Computed values

We ran DFT-r2SCAN on ScAuGa in P-62m and found that its E_form is -0.81 eV per atom. When a neutral missing Hg atom (v(Hg)) in CsRbHgTe in F-43m (supercell size: 32 atoms, reference: pure elements) is calculated with DFT-r2SCAN, the formation enthalpy is 0.00 eV. We ran DFT-HSE06 on LaYNiCu in Amm2 (remark: doubtful) and found that its mean magnitude of the group velocity on the Fermi surface is 3.851 10⁵ m/s. When BaMnCoP2 in I-4m2 is calculated with PET-OMat-S (machine-learned potential), the lowest zone-center optical phonon frequency (negative if imaginary) is 85.99 cm-1. We ran DFT-r2SCAN on the (010) surface of Na2HgF4 in C2/m (5.1 Å film) and found that its ionisation energy is 5.80 eV. When the Nb3Mo2Ru (010) surface in Cmmm (13.5 Å thick) is calculated with DFT-r2SCAN (remark: doubtful), the density of states N(E) averaged over approximately E_F ± 0.2 eV is 0.656 states/eV per atom. When a free-standing 2D crystal of TiSn4S8Se2 in C2/m (1 layer thick) is calculated with HSE06+D3(BJ), the E_vac − E_CBM is 5.54 eV. We ran PET-MAD-S 1.6 (machine-learned potential) on Ge substituting for Al (Ge(Al)) in Ag7Al in Fm-3m (1/4 substitution) and found that its substitution energy is 0.59 eV. When RbAgBr3 in I4/m is calculated with PET-OMat-S (machine-learned potential), the volume per atom is 33.3 Å³ per atom. We ran HSE06+D3(BJ) on Hf substituting for Bi (Hf(Bi)) (site 1 of 3) in Bi3InSe6 in Cm (1/9 substitution) (remark: doubtful) and found that its cell spin magnetic moment is 0.500 Bohr magnetons and its largest local magnetic moment (spin contribution) is 0.071 Bohr magnetons. We ran DFT-r2SCAN on HfTiTaFe in Fmmm and found that its density ρ is 11.55 g/cm3, its mean nearest-neighbor separation is 2.736 angstrom, its mean Ti–neighbor distance (13 nearest neighbors) is 3.012 angstrom and its mean Hf–neighbor distance (13 nearest neighbors) is 2.915 angstrom. We ran DFT-r2SCAN on the MgAuZn2 (100) surface in I-4m2 (6.1 Å thick) (remark: doubtful) and found that its density of states N(E) averaged over approximately E_F ± 0.2 eV is 0.379 states/eV per atom. When ZrI2Cl in Amm2 is calculated with rVV10, the E_form is -1.51 eV per atom. When As substituting for Al (As(Al)) in MnAl (manganese aluminum) in Pm-3m (1/16 substitution) is calculated with DFT-HSE06, the density of states N(E) averaged over approximately E_F ± 0.4 eV is 0.354 states/eV per atom, the electron spin polarization in an energy window around E_F is -47.34 % and the largest local magnetic moment (spin contribution) is 3.796 Bohr magnetons. When a neutral missing Ta atom (v(Ta)) (14-fold site) in Ta3Ni2 in I4/mmm (25-site supercell, μ_Ta at the Ta-rich limit) is calculated with DFT-HSE06 (remark: doubtful: it includes the strain energy of another functional's geometry), the formation enthalpy is 3.57 eV. We ran DFT-PBEsol on the Ni3Cu2Al5 (100) surface in Cmmm (4.1 Å thick) and found that its surface energy σ is 1.57 J/m^2.